DFT results

We ran HSE06 on Cs2NaInI6 (P4/mmm) (remark: doubtful: the step to a band edge, which was taken from another method's bands, may not hold here) and found that its theoretical direct gap E_g,dir is 0.805 eV.

When Rb3Na2Br5 (I4/mmm) (+3% biaxial strain in the (001) plane) is calculated with r²SCAN+D3(BJ), the theoretical direct gap E_g,dir is 4.484 eV.